Computed values

[transition-state theory on optB88-vdW//r2SCAN+rVV10] amorphous SiO2 with 4.1 OH per nm², reaction [C4H10O2Si]H* + Ru(EtCp)2 → [C4H10O2Si]Ru(EtCp)* + EtCpH (Ru(EtCp)2 = bis(ethylcyclopentadienyl)ruthenium) at a full inhibitor layer of butyltrihydroxysilane (bound by Si(nBu)(OH)3 + H* → SiC4H11O2* + H2O; 2.8 per nm²), less one molecule per cell,, 1.45 nm² cell, gas at 10 Pa (remark: not checked against measurements; one patch of a glass that a learned potential made; the separated products may be too high; the slab has a lower form; with estimated vibrations): base-10 logarithm of the product desorption rate constant in s⁻¹ at 250 °C = 4.3